DFT results

ωB97M-V//PBE0-D3(BJ) gives the gas-phase reaction SeBr → Se + Br a bond dissociation enthalpy at 298 K of 215.1 kJ/mol, a Gibbs energy of reaction at 298 K and 1 bar of 187 kJ/mol, a Gibbs energy of reaction at 500 K and 1 bar of 167 kJ/mol and a Gibbs energy of reaction at 700 K and 1 bar of 147 kJ/mol.
r2SCAN-D4//PBE0-D3(BJ) predicts that the gas-phase reaction Te(SiH3)2 → Te(SiH3) + SiH3 (remark: spin-orbit coupling is treated only roughly) has a bond dissociation enthalpy at 298 K of 249.5 kJ/mol.
CCSD(T)//PBE0-D3(BJ) gives the gas-phase reaction CuCl(py) → CuCl + pyridine (py: pyridine) a bond dissociation enthalpy at 298 K of 206.1 kJ/mol.
PBE0-D3(BJ) predicts that the gas-phase reaction Ca(mmp)2 → Ca(mmp) + mmp (mmp: 1-methoxy-2-methyl-2-propoxo) (remark: not checked against measurements) has a bond dissociation enthalpy at 298 K of 435.4 kJ/mol and a reaction entropy at 298 K and 1 bar of 199 J/(mol K).
PBE0-D3(BJ) gives the gas-phase reaction W(NtBu)2(OtBu)2 → W(NtBu)2(OtBu) + OtBu (remark: not checked against measurements) a bond dissociation enthalpy at 298 K of 424.0 kJ/mol and a reaction entropy at 298 K and 1 bar of 227 J/(mol K).
ωB97M(2)//PBE0-D3(BJ) predicts that the gas-phase reaction SiCp(NMe2)3 → SiCp(NMe2)2 + NMe2 (remark: not checked against measurements) has a bond dissociation enthalpy at 298 K of 410.0 kJ/mol.
r2SCAN-D4//PBE0-D3(BJ) predicts that the gas-phase reaction Co(tfac)3 → Co(tfac)2 + tfac (tfac: trifluoroacetylacetonato) (remark: not checked against measurements; the functionals disagree widely) has a bond dissociation enthalpy at 298 K of 259.1 kJ/mol.
r2SCAN-D4//PBE0-D3(BJ) predicts that the gas-phase reaction TaCl4(Me-amd) → TaCl4 + Me-amd (Me-amd: N,N'-dimethylacetamidinato) (remark: not checked against measurements) has a bond dissociation enthalpy at 298 K of 367.3 kJ/mol.
CCSD(T)//PBE0-D3(BJ) predicts that the gas-phase reaction HfCl(OH)3 → HfCl(OH)2 + OH (remark: not checked against measurements) has a bond dissociation enthalpy at 298 K of 549.3 kJ/mol.
r2SCAN-D4//PBE0-D3(BJ) predicts that the gas-phase reaction WCp2H2 → WCp2H + H (remark: not checked against measurements) has a bond dissociation enthalpy at 298 K of 303.9 kJ/mol.
r2SCAN-D4//PBE0-D3(BJ) predicts that the gas-phase reaction GeI → Ge + I (remark: spin-orbit coupling is treated only roughly) has a bond dissociation enthalpy at 298 K of 281.9 kJ/mol.
ωB97M(2)//PBE0-D3(BJ) predicts that the gas-phase reaction HfF(OMe)3 → HfF(OMe)2 + OMe (remark: not checked against measurements) has a bond dissociation enthalpy at 298 K of 492.3 kJ/mol.
ωB97M(2)//PBE0-D3(BJ) gives the gas-phase reaction GeH3(vinyl) → GeH3 + vinyl (remark: not checked against measurements) a bond dissociation enthalpy at 298 K of 363.5 kJ/mol.
ωB97M-V//PBE0-D3(BJ) gives the gas-phase reaction Ru(hfac)2(CO)2 → Ru(hfac)2(CO) + CO (hfac: hexafluoroacetylacetonato) (remark: this method missed its lab check) a bond dissociation enthalpy at 298 K of 164.1 kJ/mol, a Gibbs energy of reaction at 298 K and 1 bar of 118 kJ/mol, a Gibbs energy of reaction at 500 K and 1 bar of 86 kJ/mol and a Gibbs energy of reaction at 700 K and 1 bar of 54 kJ/mol.
CCSD(T)//PBE0-D3(BJ) gives the gas-phase reaction AlMe2(iPr) → AlMe2 + iPr (remark: not checked against measurements) a bond dissociation enthalpy at 298 K of 303.2 kJ/mol.
PBE0-D3(BJ) gives the gas-phase reaction TeCl(SMe) → TeCl + SMe (remark: not checked against measurements; spin-orbit coupling is treated only roughly) a bond dissociation enthalpy at 298 K of 218.4 kJ/mol and a reaction entropy at 298 K and 1 bar of 140 J/(mol K).